| crystal | space group | system | functional | remark | result |
|---|---|---|---|---|---|
| RuAl | Pm-3m | free-standing 1.9 nm thick (110) film, 9 atomic layers, with 7.9 F atoms/nm² adsorbed in an ordered layer on the top face, 300 K, current along [001] | RPBE on rescaled r²SCAN geometries | not checked against measurements | width-normalized ballistic conductance 28.0 G₀/nm; ballistic Landauer conductance per cross-sectional area G/A 1.13 ×10¹⁵ S/m²; Sharvin conductance per unit area relative to the bulk value 0.909; CRTA conductivity divided by the bulk value at identical τ 0.703 |
| Al3Sc | Pm-3m | free-standing 0.71 nm thick (111) film, 3 atomic layers, with 3.5 H atoms/nm² adsorbed in an ordered layer on the top face, 300 K, current along [1-21] | RPBE on rescaled r²SCAN geometries | not checked against measurements | width-normalized ballistic conductance 3.30 G₀/nm; ballistic Landauer conductance per cross-sectional area G/A 0.357 ×10¹⁵ S/m²; Sharvin conductance per unit area relative to the bulk value 0.642; CRTA conductivity divided by the bulk value at identical τ 0.352; ballistic conductance relative to the clean film along the same crystal direction 1.02 |
| Au | Fm-3m | freestanding 1.24-nm-thick (100)-oriented thin film, 6 monolayers, 300 K, transport along [011] | RPBE on rescaled r²SCAN geometries | not checked against measurements | width-normalized ballistic conductance 13.4 G₀/nm; ballistic Landauer conductance per cross-sectional area G/A 0.822 ×10¹⁵ S/m²; Sharvin conductance per unit area relative to the bulk value 0.942; CRTA conductivity divided by the bulk value at identical τ 0.899 |
| NiAl | Pm-3m | freestanding 0.74-nm-thick (111)-oriented thin film, 9-atomic-layer slab, Al termination on both surfaces, ordered Cl overlayer adsorbed on the upper one at a coverage of 7.1 atoms/nm², 300 K, current ∥ [10-1] | RPBE on rescaled r²SCAN geometries | not checked against measurements | width-normalized ballistic conductance 8.62 G₀/nm; ballistic Landauer conductance per cross-sectional area G/A 0.882 ×10¹⁵ S/m²; Sharvin conductance per unit area relative to the bulk value 0.884; CRTA conductivity divided by the bulk value at identical τ 0.789; ballistic conductance relative to the clean film along the same crystal direction 0.866 |